Simulation summary

Interstitial N in cristobalite-like GeSe2 (I-42d) was studied in DD-RSH-CAM (remark: this charge state isn't settled), where its distance from the N atom to its nearest neighbour, Se (charge +1) equals 1.81 Å, its distance from the N atom to its nearest neighbour, Se (charge 0) equals 1.79 Å, its distance from the N atom to its nearest neighbour, Ge (charge -1) equals 1.86 Å, its distance from the N atom to its nearest neighbour, Ge (charge -2) equals 1.85 Å and its distance from the N atom to its nearest neighbour, Ge (charge -3) equals 1.84 Å.